Simulation summary

Q: What does ωB97M-V//ωB97X-D3(BJ) give for the gas-phase dissociation Rh(C5Me5)(CO)⁻ → Rh(CO)⁻ + C5Me5 (remark: not checked against measurements)?
A: The D(0 K) is 3.12 eV.

Task: estimate the ωB97M-V//ωB97X-D3(BJ) result for the gas-phase dissociation TiCp(NH2)3⁺ (rearranged) → TiCp(NH2)2 + NH2⁺ (remark: not checked against measurements).
Answer: D(0 K) 6.49 eV

Task: estimate the ωB97M-V//ωB97X-D3(BJ) result for the NH<sub>2</sub>⁻ + SnH fragmentation channel of gas-phase SnH(NH<sub>2</sub>)⁻ (remark: not checked against measurements).
Answer: D(0 K) 2.99 eV

Task: estimate the ωB97M-V//ωB97X-D3(BJ) result for the gas-phase dissociation SbCl2(SMe)⁻ → SbCl2 + SMe⁻ (remark: not checked against measurements).
Answer: D(0 K) 2.39 eV

Q: What does ωB97M-V//ωB97X-D3(BJ) give for the gas-phase dissociation TeCl(OiPr)⁻ → TeCl + OiPr⁻ (remark: not checked against measurements)?
A: The D(0 K) is 2.49 eV.

Task: estimate the ωB97M-V//ωB97X-D3(BJ) result for the gas-phase dissociation ZnCl2(AsH3)⁺ (in loosely held pieces) → ZnCl2 + AsH3⁺ (remark: not checked against measurements; DFT may falsely share the charge between the ion's pieces).
Answer: D(0 K) 0.57 eV

Q: What does ωB97M-V//ωB97X-D3(BJ) give for the gas-phase dissociation TaI3⁻ → TaI2⁻ + I (remark: not checked against measurements; includes a large, rough spin-orbit shift; a ground state's spin is unsure)?
A: The D(0 K) is 3.29 eV.

Task: estimate the ωB97M-V//ωB97X-D3(BJ) result for the gas-phase dissociation LiMe⁻ → Li + CH3⁻ (remark: not checked against measurements; more diffuse functions might bind the anion more).
Answer: D(0 K) 2.23 eV

Task: estimate the ωB97M-V//ωB97X-D3(BJ) result for the gas-phase dissociation BMe3(NCMe)⁺ → BMe3⁺ + MeCN (NCMe: acetonitrile) (remark: not checked against measurements).
Answer: D(0 K) 1.75 eV

Q: What does ωB97M-V//ωB97X-D3(BJ) give for PtF<sub>3</sub>⁻(g) → PtF<sub>2</sub>⁻(g) + F(g) (remark: not checked against measurements)?
A: The D(0 K) is 2.98 eV.

Task: estimate the ωB97M-V//ωB97X-D3(BJ) result for OH neutral loss (HfCl(OH)<sub>2</sub>⁻ → HfCl(OH)⁻, gas phase) (remark: not checked against measurements).
Answer: D(0 K) 5.49 eV

Q: What does ωB97M-V//ωB97X-D3(BJ) give for the gas-phase dissociation GaMe2(NEtMe)⁻ → GaMe2⁻ + NEtMe (remark: not checked against measurements; the ion is at best metastable)?
A: The D(0 K) is 2.17 eV.